Calculated properties

| compound | symmetry | functional | ΔH<sub>mix</sub> relative to V<sub>3</sub>S<sub>4</sub> (C2/m) and Fe<sub>3</sub>S<sub>4</sub> (C2/m) [meV/atom] |
|---|---|---|---|
| monoclinic V<sub>2</sub>FeS<sub>4</sub> | C2/m | PET-OMat-S (machine-learned potential) | -21.57 |